First-principles data

* sulvanite Cu3NbSe4 [P-43m]: DFT-PBEsol bulk modulus 39 GPa